Computed values

| compound | case | functional | remark | clamped-ion piezoelectric constant e33 [C/m²] | internal-strain part of the piezoelectric constant e33 [C/m²] | clamped-ion elastic constant C33 [GPa] |
|---|---|---|---|---|---|---|
| wz-ZnO with Mg on 25% of all cation sites, added plane by plane to adjacent (0001) layers | variable-cell relaxation to zero stress, Zn$_{36}$Mg$_{12}$O$_{48}$ supercell, single-domain state | r2SCAN+rVV10 | - | -0.52 | 1.94 | 298 |
| AlN (wurtzite), Sc content 41.7% of cation sites | (0001) thin film under -3% biaxial strain, one quasirandom Al$_{28}$Sc$_{20}$N$_{48}$ supercell, monodomain state | r2SCAN+rVV10 | - | -0.73 | 2.36 | 380 |
| GaN (wurtzite), Lu content 16.7% of cation sites | (0001) thin film under +1% biaxial strain, one quasirandom Ga$_{40}$Lu$_{8}$N$_{48}$ supercell, monodomain state | r2SCAN+rVV10 | - | -0.80 | 2.29 | 389 |
| vacancy-compensated Ba-doped Pca2₁ ZrO$_{2}$, Ba on 6.25% of cation sites and vacancies on 3.12% of O sites | Zr$_{30}$Ba$_{2}$O$_{62}$ SQS (one configuration), (001) film, in-plane strain 0% biaxial, single domain, long axis labelled 1, polarization axis labelled 3 with its sense taken from the fluorite parent | r2SCAN+rVV10 | - | 0.56 | -2.27 | 391 |
| polar orthorhombic (Pca21) Hf0.5Zr0.5O2 with Ti on 6.25% of the cation sites | (111) film at +1% biaxial strain, one quasi-random Hf15Zr15Ti2O64 cell, single domain, axis 1 the long one and 3 along the polarization as counted from fluorite | r2SCAN+rVV10 | - | 0.64 | -2.62 | 433 |
| Pca2₁ HfO$_{2}$ | (011) layer strained biaxially by -2%, no domain walls, long axis as 1 and polarization direction as 3, fluorite taken as the nonpolar reference | r2SCAN+rVV10 | - | 0.64 | -2.09 | 479 |
| Pca2₁ Hf$_{0.5}$Zr$_{0.5}$O$_{2}$ with an uncompensated oxygen-vacancy concentration of 1.56% of the O sublattice | Hf$_{16}$Zr$_{16}$O$_{63}$ SQS (one configuration), (111) film, in-plane strain +2% biaxial, single domain, long axis labelled 1, polarization axis labelled 3 with its sense taken from the fluorite parent | r2SCAN+rVV10 | - | 0.64 | -2.25 | 414 |
| polar orthorhombic (Pca21) ZrO2 with Lu on 6.25% of the cation sites and compensating vacancies on 1.56% of the O sites | (001) film at +2% biaxial strain, one quasi-random Zr30Lu2O63 cell, single domain, axis 1 the long one and 3 along the polarization as counted from fluorite | r2SCAN+rVV10 | - | 0.57 | -2.58 | 398 |
| wurtzite Al0.67Sc0.33N with Y on 8.33% of the cation sites | (0001) film at -2% biaxial strain, one quasi-random Al28Sc16Y4N48 cell, single domain | r2SCAN+rVV10 | - | -0.63 | 2.63 | 370 |
| Zn and Si co-doped wurtzite GaN (12.5% and 12.5% of cation sites, respectively) | fully relaxed, single Ga$_{36}$Zn$_{6}$Si$_{6}$N$_{48}$ SQS, single domain | r2SCAN+rVV10 | - | -0.84 | 1.58 | 476 |
| wurtzite AlN with Dy on 16.7% of the cation sites | stress-free, one quasi-random Al40Dy8N48 cell, single domain | r2SCAN+rVV10 | - | -0.51 | 2.21 | 411 |
| vacancy-compensated La-doped Pca2₁ ZrO$_{2}$, La on 12.5% of cation sites and vacancies on 3.12% of O sites | Zr$_{28}$La$_{4}$O$_{62}$ SQS (one configuration), (111) film, in-plane strain 0% biaxial, single domain, long axis labelled 1, polarization axis labelled 3 with its sense taken from the fluorite parent | r2SCAN+rVV10 | the polar phase is strongly distorted | 0.42 | -0.86 | 416 |